crystal & space group & case & theory & remark & d_Sn–As (4 nearest As) [angstrom] & longitudinal force constant ΦL(Sn–As) for the 4 As atoms nearest to Sn [eV/Å²] \\
\hline
cubic BAs & F-43m, No. 216 & tin dopant on a boron site, net charge +1 e & PBEsol & from a small supercell, whose images affect the defect strongly & 2.43 & 13.4 \\